tetragonal Zn2SnO4 (space group P4122, tetragonal), Sr_Zn defect, 4c site, 4-fold coordinated by oxygen, average site–O distance 1.99 Å by r2SCAN with HSE06 band edges + a polaron self-interaction correction (remark: may be too deep; the host's gap may be too narrow) -> transition level above valence band (+1/0) 0.59 eV, transition level below conduction band (+1/0) 2.68 eV
tetragonal MoSi2 (space group I4/mmm, tetragonal), (001) cleavage with Si replacing Mo atoms at the fracture plane, C11b structure, Si at 2.44 per nm² or 1/4 per planar primitive cell, no net charge, cut between layers 1.33 Å apart, symmetric Si termination by r2SCAN meta-GGA -> traction (at a rigid opening of 2.2 Å) 4.23 GPa
reaction SiH(CH3)2(OSiH3) + H2O → SiH(OH)(CH3)2 + SiH3(OH) in aqueous solution, un-ionized molecules at 1 M in pure water, without explicit solvation by PBE0-D3(BJ)/SMD//B3LYP-D4 (remark: checked against only a few measurements) -> Gibbs energy of reaction at 25 °C 7.6 kJ/mol
Ru(0001), with a quarter layer of O in hcp hollows (2×2), Si atom (bonded to H and 2 N, and to O and Ru of the surface) of intact adsorbed SiH2(NMe2)2, coverage 0.99 per nm² by PBEsol ΔSCF on r2SCAN+rVV10 geometries (remark: not checked against measurements; at best metastable, as a reacted form is lower; a bond of the surface opens) -> core-level Si 2p3/2 binding-energy shift (relative to Si bonded to 2 H and 2 N in gaseous SiH2(NMe2)2, after adding the adsorbate-free surface's work function) -0.57 eV
pre-reaction complex of the gas-phase protolysis RhCl3 + (CH3)2NNH2 → Rh(CH3N(CH3)NH)Cl2 + HCl, singlet spin state by ωB97X-D3(BJ) -> H-Cl distance (bond that the reaction forms) 2.91 Å, H-Cl Mayer bond order (bond that the reaction forms) 0.02
P21/c Hf0.25Zr0.75O2 with 6.25% of the cations replaced by Si, cell and ions relaxed to zero stress, single Zr23Hf7Si2O64 SQS cell by r2SCAN+rVV10 -> mean Born effective charge of Si 3.88 e, mean Born effective charge of Zr 5.24 e, mean Born effective charge of Hf 5.23 e, mean Born effective charge of O -2.58 e
Ga vacancy near the interface between HfO2 and GaN(0001), 6.1-Å depth in GaN relative to interface 1, (0001) (Ga-polar) GaN face adjoining HfO2, bonded to 4 N atoms by r2SCAN meta-GGA (remark: one site in one model; a metastable level in HSE06; a broken-symmetry spin state; the same calculation in HSE06 missed its lab check) -> transition level above valence band of GaN (+1/0) 0.10 eV
polar orthorhombic (Pca21) Hf0.5Zr0.5O2 with Mg on 3.12% of the cation sites and compensating vacancies on 1.56% of the O sites, +1% biaxial strain relative to the polar phase's (001) plane, lowest-energy orientation for this phase, one Zr16Hf15MgO63 SQS cell by r2SCAN+rVV10 -> mean Bader charge of Mg 1.77 e, mean Bader charge of Hf 2.73 e, mean Bader charge of Zr 2.69 e, mean Bader charge of O -1.36 e